Computed values

Compound & Symmetry & Case & Functional & Result \\
\hline
CuNbO3(CO2) & P-3 & - & r2SCAN+rVV10 & atomic volume 13 Å³ per atom \\
Ba$_{8}$Y$_{4}$CuW$_{3}$O$_{24}$ & I4/mmm & - & r2SCAN+U & formation energy from the elements -3.1 eV per atom \\
LaTiAs$_{2}$ & Pbcm & no spin & r2SCAN+rVV10 & calculated energy gap 0.0 eV \\
TmPtScO$_{5}$ & Cm & - & DFT-r2SCAN & formation energy from the elements -2.7 eV per atom \\